## PdPtSc2, (110)-oriented film, roughly 9 Å in thickness, outermost Pd sites occupied by Ru
PBEsol results
remark: doubtful
density of states within about 0.2 eV of the Fermi energy: 0.608 states/eV per atom

## Ir3Ru(111) (space group No. 221), thickness t = 11.0 Å
r2SCAN+SOC results
density of states within about 0.2 eV of the Fermi energy: 1.208 states/eV per atom

## La3N2S(11-20) (space group No. 164), thickness t = 5.7 Å
r2SCAN results
density of states within about 0.2 eV of the Fermi energy: 0.538 states/eV per atom

## CuAu3(100) (space group No. 139), thickness t = 7.9 Å
HSE12s results
density of states within about 0.2 eV of the Fermi energy: 0.261 states/eV per atom

## WTa2ZrC4, (11-20)-oriented film, roughly 8 Å in thickness, outermost Ta sites occupied by Hf
MS-PBEl results
density of states within about 0.2 eV of the Fermi energy: 0.378 states/eV per atom

## SrCuMnSe3 (space group P21/m), (010) surface, 7.8 Å film
r2SCAN results
density of states within about 0.2 eV of the Fermi energy: 0.283 states/eV per atom
spin polarization P close to the Fermi level: 99.59 %
highest spin magnetic moment among all atomic sites: 4.064 μB

## Ga2Mn2Si(0001) (space group No. 164), thickness t = 10.0 Å
HSEsol results
density of states within about 0.2 eV of the Fermi energy: 0.403 states/eV per atom
spin polarization P close to the Fermi level: -20.71 %
highest spin magnetic moment among all atomic sites: 3.878 μB

## Nb3Ru, (010) film, about 9 Å thick ({110} on the underlying cubic axes), with Mo for the outermost Nb
r2SCAN results
remark: doubtful
density of states within about 0.2 eV of the Fermi energy: 0.983 states/eV per atom

## ReWSSe3 (space group No. 31), 2D slab, 1L
rVV10 results
remark: doubtful: the cells may differ in a second way, such as a distortion that only some of them made, so their differences needn't come from the stated change
density of states within about 0.2 eV of the Fermi energy: 0.453 states/eV per atom

## Ti2Te2P (space group No. 166), 2D slab, 1L
rev-vdW-DF2 results
density of states within about 0.2 eV of the Fermi energy: 0.483 states/eV per atom

## Sn2Au (space group No. 15)
HSE06 results
density of states within about 0.2 eV of the Fermi energy: 0.368 states/eV per atom

## TiHfSi(10-10) (space group No. 189), thickness t = 18.0 Å
HSE06 results
density of states within about 0.2 eV of the Fermi energy: 0.496 states/eV per atom

## Cu3Ni(110) (space group No. 123), thickness t = 3.5 Å
HSE06 results
remark: doubtful
density of states within about 0.2 eV of the Fermi energy: 0.193 states/eV per atom

## Cu2LaMg, (10-10)-oriented film, roughly 8 Å in thickness, outermost Cu sites occupied by Au
HSE06 results
density of states within about 0.2 eV of the Fermi energy: 0.523 states/eV per atom

## Ir2HfY (space group No. 123)
vdW-DF2 results
density of states within about 0.2 eV of the Fermi energy: 0.790 states/eV per atom
average band velocity magnitude at EF: 3.438 10⁵ m/s

## Ru2Mo(0001) (space group No. 194), thickness t = 6.5 Å
PBEsol results
density of states within about 0.2 eV of the Fermi energy: 1.528 states/eV per atom

## InPt2Sc, (110)-oriented film, roughly 7 Å in thickness, outermost In sites occupied by Sn
LDA results
remark: doubtful
density of states within about 0.2 eV of the Fermi energy: 0.469 states/eV per atom

## HfTi2Al4 (space group I4/mmm), (101) surface, 4.1 Å film
SOGGA results
density of states within about 0.2 eV of the Fermi energy: 1.483 states/eV per atom

## Cu3Si2 (space group No. 166)
N12 results
density of states within about 0.2 eV of the Fermi energy: 0.262 states/eV per atom

## Fe2Ir (space group C2/m), (001) surface, 5.8 Å film
r2SCAN+rVV10 results
density of states within about 0.2 eV of the Fermi energy: 0.774 states/eV per atom
spin polarization P close to the Fermi level: -44.42 %
highest spin magnetic moment among all atomic sites: 3.209 μB

## InPtRhHf (space group No. 119)
LDA results
density of states within about 0.2 eV of the Fermi energy: 0.412 states/eV per atom
average band velocity magnitude at EF: 2.555 10⁵ m/s

## Al2CuNi(11-20) (space group No. 160), thickness t = 4.1 Å
LDA results
density of states within about 0.2 eV of the Fermi energy: 0.713 states/eV per atom

## FeCoNi3 (space group Cmcm), (001) surface, 3.5 Å film
HSE06 results
remark: doubtful: the cells may be in different spin or electronic states, so their differences needn't come from the stated change
density of states within about 0.2 eV of the Fermi energy: 0.184 states/eV per atom
spin polarization P close to the Fermi level: 10.88 %
highest spin magnetic moment among all atomic sites: 3.365 μB

## WTa2(001) (space group No. 139), thickness t = 14.6 Å
r2SCAN results
density of states within about 0.2 eV of the Fermi energy: 0.750 states/eV per atom

## WIr8 (space group I4/mmm), (001) surface, 5.8 Å film
LDA results
density of states within about 0.2 eV of the Fermi energy: 1.290 states/eV per atom

## PtTi6Te2 (space group No. 189)
v2-sregTM results
density of states within about 0.2 eV of the Fermi energy: 0.698 states/eV per atom

## PdLaGeP(100) (space group No. 129), thickness t = 10.4 Å
HSE12s results
density of states within about 0.2 eV of the Fermi energy: 0.489 states/eV per atom

## Al3ZnCa3Ge2 (space group No. 189)
BEEF-vdW results
density of states within about 0.2 eV of the Fermi energy: 0.339 states/eV per atom

## BaMgAg (space group I4/mmm)
r2SCAN results
density of states within about 0.2 eV of the Fermi energy: 0.701 states/eV per atom

## Rh3Co7 (space group Amm2), (110) surface, 3.9 Å film
HISS results
density of states within about 0.2 eV of the Fermi energy: 0.214 states/eV per atom
spin polarization P close to the Fermi level: 29.54 %
highest spin magnetic moment among all atomic sites: 2.458 μB

## Zn3Pt2Rh(110) (space group No. 123), thickness t = 10.7 Å
HSE06 results
remark: doubtful
density of states within about 0.2 eV of the Fermi energy: 0.303 states/eV per atom

## VTi3C2N2(010) (space group No. 12), thickness t = 7.5 Å
PBEsol results
remark: doubtful: the average over energy may be far from the value at the Fermi level itself, and can even change the other way
density of states within about 0.2 eV of the Fermi energy: 0.475 states/eV per atom